single Cu adatom on 2 ML pseudomorphic Ni/Cu(100) by RPBE (remark: not checked against measurements; the added element's arrangement is assumed) → lowest hopping diffusion barrier 0.528 eV, surface exchange barrier 0.913 eV